Calculations on a neutral vacant Sb site (Va_Sb) (site 1 of 2) in Sc₆AsP₂Sb₃ in C2/m (36-site supercell, all Δμ = 0 relative to the elemental phases) with BEEF-vdW (remark: doubtful: it includes the strain energy of another functional's geometry) yield a formation energy E_f of 2.27 eV.
With HSE06, we obtain for a neutral Hf-on-Pt antisite in HfPtPd2 in P4/mmm (32-atom cell, from the pure elements) (remark: doubtful: it includes the strain energy of another functional's geometry) a formation energy E_f of 3.28 eV.